Simulation summary

With HSE06 (partly with r2SCAN force constants) + T-matrix and Boltzmann transport, we obtain for Rh on C's site in 4H-SiC (P63mc) (4H polytype, quasi-cubic (k) C site, charge -1, Rh relaxed off the site, no free-carrier scattering, 1e20 defects/cm³, averaged over directions) (remark: the same calculation in r2SCAN missed its lab check on dopants that give free carriers; the defect's scattering is probably a little low; from a small supercell, whose images affect the defect strongly) a lattice thermal conductivity at 300 K (free paths limited by boundaries to 20 nm) of 23.4 W/(m K), a lattice thermal conductivity at 300 K (free paths limited by boundaries to 100 nm) of 45.0 W/(m K) and a lattice thermal conductivity at 300 K (free paths limited by boundaries to 1000 nm) of 70.1 W/(m K).
Calculations on Gd_Ga in monoclinic gallium oxide (1 × 10²⁰ charge-neutral defects per cm³ on octahedral gallium sites, mean over crystal directions) with r2SCAN + T-matrix and Boltzmann transport (remark: this method missed its lab check) yield a lattice thermal conductivity at 300 K (free paths limited by boundaries to 20 nm) of 5.21 W/(m K), a lattice thermal conductivity at 300 K (free paths limited by boundaries to 100 nm) of 7.66 W/(m K) and a lattice thermal conductivity at 300 K (free paths limited by boundaries to 1000 nm) of 10.9 W/(m K).
With PBEsol (partly with r2SCAN force constants) + T-matrix and Boltzmann transport, we obtain for Be_Ga in rhombohedral indium gallium zinc oxide (R3m, No. 160) (ordered approximant, 1e20 defects/cc, each with charge +1, excl. free-carrier scattering, directional avg.) (remark: the same calculation in r2SCAN missed its lab check on dopants that give free carriers; the real, disordered material conducts heat much less well) a lattice thermal conductivity at 300 K (with only the defect's mass change) of 22.0 W/(m K).
Calculations on Ir_C in diamond (carbon) (charge state -1, free-carrier scattering neglected) with r2SCAN + T-matrix and Boltzmann transport (remark: this method missed its lab check on dopants that give free carriers) yield a lattice thermal conductivity at 300 K (1e17 defects/cm³) of 2300 W/(m K), a lattice thermal conductivity at 300 K (1e18 defects/cm³) of 2080 W/(m K), a lattice thermal conductivity at 300 K (1e19 defects/cm³) of 1250 W/(m K) and a lattice thermal conductivity at 300 K (1e20 defects/cm³) of 344 W/(m K).